Computed values

rev-vdW-DF2 with HSE06 band edges predicts that Ce_Si in diamond cubic Si (μi = μi(pure element) for every species) (remark: not converged with the cell's size; not checked against measurements) has a formation energy for EF in the middle of the band gap of 2.73 eV and an energetically most favorable charge state, Fermi level halfway between VBM and CBM of 1 e.

LDA on rescaled PBEsol geometries predicts that the (132) face of Al3Sc (L12 structure, unreconstructed, vicinal to (111), second lowest-energy edge termination in PBEsol at midway chemical potentials, whose least coordinated atom is Al with 6 neighbours, with 0.33 fewer Sc atoms per period than the crystal and its terraces would have) (remark: not checked against measurements) has a workfunction of 4.52 eV.

r²SCAN+rVV10 predicts that polar orthorhombic (Pca21) Hf0.5Zr0.5O2 with Ga on 12.5% of the cation sites and Nb on 12.5% of the cation sites (cell relaxed to zero stress, single Hf12Zr12Ga4Nb4O64 SQS, all units switched together via the tetragonal structure) (remark: the tetragonal structure is distorted) has a transition-state cell volume normalised by the number of cation sites of 33.24 Å³ and a calculated electronic band gap (at the transition state) of 3.52 eV.

RPBE//r²SCAN+rVV10 predicts that the reaction H(g) + H* → H2(g) (abstraction by a radical) at a surface Si atom on H-saturated 4H-SiC(11-20) (surface cell area 1.07 nm²) (remark: not checked against measurements) has an energy of the separated products relative to the separated reactants of -0.88 eV, a pre-desorption reaction energy, from separated reactants to adsorbed products of -0.86 eV and a desorption energy of the volatile product of -0.02 eV.

ωB97M-V//ωB97X-D3(BJ) gives the gas-phase dissociative electron attachment e⁻ + TMDSO → (CH3)2SiHOSiH(CH2)CH3 + H⁻ (parent molecule: 1,1,3,3-tetramethyldisiloxane) (remark: not checked against measurements) a 0 K thermochemical threshold energy of 3.56 eV.

rev-vdW-DF2//r²SCAN+rVV10 predicts that a neutral In atom on Ge's site in chlorine-covered germanium (001) 2×1 surface (surface cell area 1.28 nm²) (remark: r2SCAN+rVV10 missed its lab check) has a ΔE(9→6), negative when favorable of -0.02 eV and a segregation energy from the ninth atomic layer to the top atomic layer, with that site's Cl gone to the gas as ½ Cl2 (negative if favourable) of 1.36 eV.

CCSD(T)//ωB97X-D3(BJ) predicts that the gas-phase dissociative electron attachment e⁻ + CoCl2(PH3) → CoCl(PH3)⁻ + Cl (remark: not checked against measurements; spin-contaminated) has a 0 K thermochemical threshold energy of 2.52 eV.

r²SCAN+rVV10 gives a free-standing (111) film of 5 cation layers cut from polar orthorhombic (Pca21) ZrO2 (polar axis c, with 3 H2O taken up on each face and 1 × (H⁺ taken off on the positive face and H⁺ added on the negative face) per 46 Å² cell) (remark: not checked against measurements) a surface stress component parallel to the 7.17 Å lattice vector (positive = tensile) of 1.15 N/m, an in-plane surface stress normal to the 7.17 Å lattice vector (positive = tensile) of 1.31 N/m and an absolute in-plane shear surface stress parallel to the 7.17 Å cell edge of 0.35 N/m.

PBE0-D3(BJ)//ωB97X-D3(BJ) predicts that the gas-phase ion-pair formation e⁻ + BuPO3H2 → CH3CHCH2CH2P(O)(OH)2⁺ (rearranged) + H⁻ + e⁻ (parent molecule: butylphosphonic acid) (remark: not checked against measurements) has a 0 K thermochemical threshold energy of 9.02 eV.

HSE06 hybrid DFT gives Co on Ge's site in rutile GeO2 (P42/mnm) (in its lowest form at each charge) (remark: the supercell may bias an open shell's anisotropy; not checked against measurements) a minimum principal component of the elastic dipole tensor for q = 0 (positive = expansive) of -4.4 eV, a second-largest principal component of the elastic dipole tensor for charge state 0 (positive if the defect expands the lattice) of -2.8 eV and a largest eigenvalue of the defect force-dipole tensor at charge 0 (positive when the defect expands the lattice) of -2.0 eV.

DFT (PBEsol) predicts that the (301) face of Ir (Fm-3m) (non-reconstructed, misoriented from the (100) plane) (remark: not checked against measurements) has a surface energy γ of 3.53 J/m^2.

optB88-vdW//rev-vdW-DF2 predicts that the reaction cyclo[C(CH2CH3)(SiH)CHCHCHCH]* → cyclo[C(CH2CH3)(Si)CHCHCHCH]* + H* on Ru/Si-terminated CsCl-type RuSi(110) (remark: the same calculation in rev-vdW-DF2 missed its lab check) has an ETS − EIS, with the adsorbed reactant as initial state of 0.69 eV.

r2SCAN meta-GGA predicts that a-Al2O3/a-In3GaZn2O8 interface with a nearby oxygen vacancy (a-Al2O3 side, 3.2 Å from interface 1, site with 3 Al nearest neighbors) (remark: one site in one model; one charge is only metastable; the same calculation in HSE06 missed its lab check) has a (+1/0) charge transition level above the a-In3GaZn2O8 VBM of 1.91 eV.

transition-state theory on r²SCAN+rVV10 gives the reaction W(CO)6 → W(CO)5* + CO* (dissociative adsorption) on bare Mo(110) (1.12 nm² cell) (remark: this method missed its lab check on barriers) a log10 k_ads→TS (k in s⁻¹) at 100 °C of 11.6, a log10 k_ads→TS (k in s⁻¹) at 200 °C of 11.8, a log10 k_ads→TS (k in s⁻¹) at 300 °C of 11.9 and a log10 k_ads→TS (k in s⁻¹) at 400 °C of 12.0.

r²SCAN with semicore states predicts that an O atom (bonded to 1 In and 2 Ga at 1.85 to 2.09 Å) in amorphous phase of In-Ga-Zn-O with 2:3:1 cation stoichiometry (undefected host, quenched structure no. 2) (remark: such values missed their lab check; a learned potential made the glass) has a ¹⁷O NMR quadrupolar coupling parameter C_Q of 5.04 MHz.

r²SCAN-D4//ωB97X-D3(BJ) gives the gas-phase silylation Rh(EtCp)(chd) + SiH4 → Rh(SiH3)(chd) + EtCpH (EtCpH: 1-ethylcyclopentadiene, chd: 1,3-cyclohexadiene) (remark: not checked against measurements; part of the path wasn't followed, so the barrier may be higher) an enthalpy of the singlet transition state for step 1 of 2 relative to the separated reactants at 298 K of 111.4 kJ mol⁻¹.

B2GP-PLYP-D3(BJ)//ωB97X-D3(BJ) gives the process e⁻ + C5F10O → CF3CFC(O)CF3 + CF3⁻ (dissociative attachment, gas phase) (parent molecule: perfluoro(3-methyl-2-butanone)) (remark: not checked against measurements) a 0 K thermochemical threshold energy of 1.67 eV.

DFT (PBEsol) predicts that LaPd2In (P63/mmc) (r²SCAN geometry) has a ballistic conductance per unit area across the (0001) plane of 0.363 ×10¹⁵ S/m², a ballistic conductance per unit area across the (10-10) plane of 0.588 ×10¹⁵ S/m², a ballistic conductance per unit area across the (11-20) plane of 0.577 ×10¹⁵ S/m² and a ballistic conductance per unit area across the (10-11) plane of 0.563 ×10¹⁵ S/m².

rev-vdW-DF2 predicts that the surface reaction CH2N(ads) → CH2(ads) + N(ads) on C49-TiSi2(021) with Si termination (lattice parameters a < c < b) has a C-N separation at the saddle point for the dissociating bond of 2.06 angstrom, an absolute value of the transition-state imaginary frequency, frozen slab of 360 1/cm, a q_ads(TS), net Bader charge of -2.17 e and a ΔZPE‡ (forward) of -0.08 eV.

rev-vdW-DF2 predicts that AlH2(EtCp) adsorbed on Al/Co-terminated CoAl(110) (remark: some starts fell apart, so it may be short-lived) has a ZPE change on adsorption of -0.04 eV, a net adsorbate charge (Bader partitioning of the electron density) of -0.61 e, a Δφ on adsorption at 0.91 nm² per adsorbate of -0.84 eV and a highest harmonic vibrational frequency of the adsorbate of 3037 1/cm.

transition-state theory on RPBE with r²SCAN+rVV10's prefactor gives Ir_1 on W(100) (remark: the same calculation in r2SCAN+rVV10 missed its lab check on barriers; the prefactor is assumed, and may be tenfold off) a Γex per path for adatom exchange with a surface atom at 25 °C of 1.8e-13 s⁻¹, a Γex per path for adatom exchange with a surface atom at 100 °C of 1.9e-08 s⁻¹, a Γex per path for adatom exchange with a surface atom at 250 °C of 0.010 s⁻¹ and a Γex per path for adatom exchange with a surface atom at 400 °C of 16 s⁻¹.

r²SCAN+rVV10 predicts that 2,2,6,6-tetramethyl-3,5-heptanedione (enol) adsorbed on amorphous HfO2 with 6.7 OH per nm² (coverage 0.42 per nm², intact) (remark: one small patch, and a learned potential made the glass) has a Bader net charge on the adsorbed molecule or its fragments of -0.02 e and a vacuum level shift upon adsorption of -0.45 eV.

r²SCAN on HSE06 geometries gives V_Al in wurtzite AlN (P63mc) (charge -2, spin 1/2, about Cs symmetry, nucleus: Al with 4 N at 1.88 to 1.90 Å, 4.62 Å from the atom with the most spin, mean of 2 alike) an integrated spin magnetization in the atom's Voronoi volume of 0.003 electrons.

RPBE//r²SCAN+rVV10 gives the reaction 1/2 H2(g) → H(surface) on H-adsorbed Ni(111) (θ = 9.6 H/nm², initially adsorbate-free surface) (surface unit cell of 0.62 nm²) (remark: r2SCAN+rVV10 missed its lab check; its electronic state is in doubt) a mean differential reaction energy over the range from zero to this coverage of -0.39 eV and an average ΔE of reaction over the coverage range from 6.4 per nm² to the present coverage of -0.43 eV.

ωB97M-V//ωB97X-D3(BJ) predicts that gaseous OsO2 (name: osmium dioxide) (remark: not checked against measurements) has a vertical EA of 2.74 eV and an adiabatic EA of 2.98 eV.

HSE06 hybrid DFT predicts that m-phase HfO2 (P21/c) with a carbon content of 3.12% of all cations (stress-free, Hf31CO64 SQS supercell, one configuration) (remark: not checked against measurements) has a ⟨ε∞⟩ of 4.19.

r²SCAN+rVV10 gives the reaction [C5H4N]* + Ru(EtCp)2 → EtCp* + [C5H4N]Ru(EtCp)* (Ru(EtCp)2 = bis(ethylcyclopentadienyl)ruthenium) at a full inhibitor layer of pyridine (bound by pyridine → C5H4N* + ½ H2; 4.7 per nm²), less one molecule per cell, on bare Cu(111) (1.48 nm² cell) (remark: not checked against measurements; from a constrained structure, not a true saddle) a TS energy relative to separated reactants of 4.15 eV and a ΔE‡ (from the adsorbed state) of 5.05 eV.

r²SCAN on HSE06 geometries predicts that N_O-F_i in alpha-quartz SiO2 (q = -1, S = 1/2, approximately C1 symmetry) has a net unpaired spin on all fluorine atoms combined of 0.09 electrons, a net unpaired spin on all nitrogen atoms combined of 0.84 electrons, a net unpaired spin on all oxygen atoms combined of 0.06 electrons and a net unpaired spin on all silicon atoms combined of 0.01 electrons.

RPBE//r²SCAN+rVV10 predicts that the reaction GaCl(g) → GaCl* (adsorption of a growth species) on clean Ge-terminated Si(001)-(2×1) (surface cell area 2.36 nm²) (remark: not checked against measurements) has an energy of adsorption (negative when energetically favourable) of -0.53 eV.

r²SCAN+rVV10 gives a shorted capacitor of tetragonal (P4mm) BaTiO3 (001) between TiC(001) electrodes (16 cation planes thick, ending in TiO2 below and BaO above, rock-salt TiC strained to fit the film, abrupt single-domain model, polarized away from the top interface, at the interface that the polarization points away from) (remark: not checked against measurements; the electrode is strained by up to 8.2%) an interfacial separation (outermost film cations to first electrode plane) of 2.74 angstrom, a first-layer buckling of the electrode of 1.05 angstrom, an area-normalized Bader charge of the adjacent half-electrode of 1.97 e/nm², a mean QTAIM charge of the outermost O atoms in the film of -1.34 e and a greatest out-of-plane protrusion of the film's O atoms past its interfacial cation layer of 0.29 angstrom.

r²SCAN+rVV10 predicts that single Bi atom on free-standing monolayer 1H-WS2 with a single W vacancy (at the top of the penetration barrier) has a d⊥ from the sheet mid-plane of 1.70 angstrom, a Bader partial charge of bismuth of 1.00 e, a Hirshfeld atomic spin moment, Bi of 0.53 μ_B, a N↑ − N↓ of 3 μ_B, a shortest Bi-S distance of 2.52 angstrom and an energy penalty for distorting the sheet of 2.11 eV.

transition-state theory on ωB97M-V//PBE0-D3(BJ) gives the gas-phase reaction TiCp(NMe2)3 + H2O → Ti(NMe2)3(OH) + CpH (remark: not checked against measurements; the barrier from the reactants' complex may be much higher) a log10 of the effective first-order rate constant in s⁻¹ for 100 Pa of coreactant at 200 °C of -7.9, a log10 of the effective first-order rate constant in s⁻¹ for 100 Pa of coreactant at 300 °C of -6.1 and a log10 of the effective first-order rate constant in s⁻¹ for 100 Pa of coreactant at 400 °C of -4.8.